DFT results

BEEF-vdW predicts that SrCuGe2 (space group R-3m) has a DOS within ~0.2 eV of EF of 0.344 states/eV per atom and a mean Fermi speed of 7.087 10⁵ m/s. GGA-PBEsol predicts that In2AlN3 (space group P3m1) (at p = 10 GPa) (remark: without LO-TO splitting) has a highest optical phonon frequency at Γ of 790 cm^-1. r²SCAN+D3(BJ) gives Hf2SnS2Se4 (space group P3m1) (-1.5% biaxial strain in the (0001) plane) a V/N of 24.0 Å³ per atom. HSE predicts that SrMgZn2H4F4 (space group Cmmm) has a highest zone-center phonon frequency of the computed cell of 1761 cm^-1. GGA-PBEsol gives NaGaAs (space group C2/m) (-3% biaxial strain in the (001) plane) a wavenumber of the lowest-lying optical phonon at the Brillouin zone centre (negative if imaginary) of 73.09 cm^-1. SevenNet-0 (machine-learned potential) predicts that Ca2AuO2Br (space group R-3m) has a V/N of 20.7 Å³ per atom. r²SCAN gives KRbCdFCl3 (space group Imm2) an ε∞ (isotropic average) of 2.558 and a static refractive index n(0) averaged over directions of 1.599. GGA-PBEsol gives Y2PtCd (space group Fm-3m) an enthalpy of formation of -0.73 eV per atom. r²SCAN gives alpha-TiPd (+2.4% isotropic strain within the (100) plane) a wavenumber of the lowest-lying optical phonon at the Brillouin zone centre (negative if imaginary) of 70.92 cm^-1. rVV10 gives Hf3S4Te2 (space group C2/m) (+2% isotropic strain within the (100) plane) a V/N of 27.4 Å³ per atom. r²SCANh gives KLaTl2I6 (space group R3) a calculated band gap of 4.04 eV. GGA-PBEsol gives Ga4Al2P3As3 (space group P-4m2) a V/N of 21.4 Å³ per atom. HSE gives Mg6TiO8 (space group Fm-3m) (-1.5% uniaxial strain along [001]) a wavenumber of the lowest-lying optical phonon at the Brillouin zone centre (negative if imaginary) of 189.8 cm^-1. r²SCAN predicts that Ru5Ge2Si3 (space group P4/mmm) has a DOS within ~0.2 eV of EF of 0.143 states/eV per atom. r²SCAN+D3(BJ) predicts that HfSnSe4 (space group P-3m1) (2 + 2 superlattice) has an average κL at 300 K of 6.511 W m-1 K-1, a phonon thermal conductivity perpendicular to the c-axis at 300 K of 9.358 W m-1 K-1 and an average lattice thermal conductivity of the isotopically pure crystal at 300 K of 6.622 W m-1 K-1. GGA-PBEsol gives V4Mo (space group R-3m) (at p = 16 GPa) (remark: without LO-TO splitting) a highest optical phonon frequency at Γ of 299 cm^-1. TM gives InGa5Sb5As (space group P3m1) (remark: doubtful: it includes the strain energy of another functional's geometry) an enthalpy of formation of -0.08 eV per atom. vdW-DF3-opt1 gives V5Ni (space group Cmmm) (fixed V5Pt cell) a calculated band gap of 0.00 eV. WC gives ZnNi2Ga (space group P4/mmm) a DOS within ~0.2 eV of EF of 0.544 states/eV per atom and a mean Fermi speed of 5.149 10⁵ m/s. LDA (VWN) predicts that ZrNi3Si2 (space group P6/mmm) has a DOS within ~0.2 eV of EF of 1.137 states/eV per atom and a largest on-site spin moment of 0.000 μ_B. PET-OMAD-S (machine-learned potential) predicts that CuGe4S2Se3 (space group R3m) has an elastic stiffness c11 of 63.10 GPa, an elastic stiffness c12 of 73.89 GPa, an elastic stiffness c13 of 30.07 GPa, an elastic stiffness c33 of 42.25 GPa and an elastic stiffness c44 of -32.58 GPa. GGA-PBEsol predicts that ScPt2Ga (space group I-4m2) has an intrinsic resistivity at 300 K of 18.2 μΩ cm. HSE predicts that Ti2Li (space group I4/mmm) has a DOS within ~0.2 eV of EF of 0.389 states/eV per atom and a mean Fermi speed of 4.237 10⁵ m/s. N12 gives HgZn3SeTe3 (space group R3m) a V/N of 28.5 Å³ per atom.